At the r2SCAN+rVV10 level, polar orthorhombic (Pca21) Hf₀.₅Zr₀.₅O₂ with Ba on 3.12% of the cation sites and compensating vacancies on 1.56% of the O sites (coherent with the (001) plane of the polar phase at 0% biaxial strain, in its own most stable orientation, one SQS supercell (Zr₁₆Hf₁₅BaO₆₃)) shows an effective coordination number around O of 3.3 and a mean bond length around O of 2.136 Å.
According to r2SCAN+rVV10, (Si, Ti)-codoped t-ZrO₂ (P42/nmc) with dopants on 3.12% and 3.12% of cation sites, respectively (unstressed, disorder represented by a single Zr₃₀SiTiO₆₄ quasirandom cell) has an effective coordination number around O of 3.1 and a mean bond length around O of 2.103 Å.
At the r2SCAN+rVV10 level, non-polar orthorhombic HfO₂ (space group Pbcn) co-doped with 6.25 cat.% Ba and 6.25 cat.% Mo (unstressed, disorder represented by a single Hf₂₈Ba₂Mo₂O₆₄ quasirandom cell) shows an effective coordination number around O of 2.7 and a mean bond length around O of 2.064 Å.
According to r2SCAN+rVV10, antipolar orthorhombic (Pbca) ZrO2 with Y on 6.25% of the cation sites and V on 6.25% of the cation sites (stress-free, one quasi-random Zr28Y2V2O64 cell) has an effective coordination number around O of 3.3 and a mean bond length around O of 2.126 Å.
According to r2SCAN+rVV10, non-polar orthorhombic ZrO₂ (space group Pbcn) co-doped with 6.25 cat.% Ba and 12.5 cat.% Nb (unstressed, disorder represented by a single Zr₂₆Nb₄Ba₂O₆₄ quasirandom cell) has an effective coordination number around O of 2.7 and a mean bond length around O of 2.083 Å.
According to r2SCAN+rVV10, wurtzite Zn0.67Mg0.33O with Ga on 4.17% of the cation sites and compensating vacancies on 2.08% of the cation sites (stress-free, one quasi-random Zn29Mg16Ga2O48 cell) has an effective coordination number around O of 3.9 and a mean bond length around O of 1.960 Å.
At the r2SCAN+rVV10 level, tetragonal Hf₀.₇₅Zr₀.₂₅O₂:Ti (P42/nmc, Ti at 3.12% of cations) (unstressed, disorder represented by a single Hf₂₃Zr₈TiO₆₄ quasirandom cell) shows an effective coordination number around O of 3.2 and a mean bond length around O of 2.130 Å.
At the r2SCAN+rVV10 level, polar orthorhombic (Pca21) Hf₀.₅Zr₀.₅O₂ with Er on 6.25% of the cation sites and compensating vacancies on 1.56% of the O sites (coherent with the (001) plane of the polar phase at 0% biaxial strain, in its own most stable orientation, one SQS supercell (Hf₁₅Zr₁₅Er₂O₆₃)) shows an effective coordination number around O of 3.4 and a mean bond length around O of 2.140 Å.
According to r2SCAN+rVV10, strontium and molybdenum co-doped HfO₂, monoclinic P21/c polymorph, 6.25% and 6.25% of cation sites respectively (unstressed, disorder represented by a single Hf₂₈Sr₂Mo₂O₆₄ quasirandom cell) has an effective coordination number around O of 3.2 and a mean bond length around O of 2.114 Å.
According to r2SCAN+rVV10, monoclinic P21/c Hf₀.₅Zr₀.₅O₂ with 6.25% cation-site Sr doping and 3.12% of O sites vacant for charge compensation (coherent with the (001) plane of the polar phase at +2% biaxial strain, in its own most stable orientation, one SQS supercell (Hf₁₅Zr₁₅Sr₂O₆₂)) has an effective coordination number around O of 3.3 and a mean bond length around O of 2.131 Å.
At the r2SCAN+rVV10 level, wurtzite ZnO alloyed with Na and B at 25% and 25% of the cation sites, respectively (unstressed, disorder represented by a single Zn₂₄Na₁₂B₁₂O₄₈ quasirandom cell) shows an effective coordination number around O of 1.8 and a mean bond length around O of 1.553 Å.
According to r2SCAN+rVV10, O-doped layered hexagonal Al₀.₇₅Sc₀.₂₅N, held flat, with O on 6.25% of anion sites and 2.08% of cation sites vacant for compensation (in-plane cell vectors of the wurtzite phase's (0001) plane scaled by +1% biaxial strain, one special quasi-random Al₃₅Sc₁₂N₄₅O₃ cell) has an effective coordination number around O of 2.6 and a mean bond length around O of 1.870 Å.
According to r2SCAN+rVV10, charge-compensated Sc-doped Hf₀.₇₅Zr₀.₂₅O₂, space group Pbcn (No. 60), 12.5% cation-site doping, 3.12% of O sites vacant (unstressed, disorder represented by a single Hf₂₁Zr₇Sc₄O₆₂ quasirandom cell) has an effective coordination number around O of 2.9 and a mean bond length around O of 2.080 Å.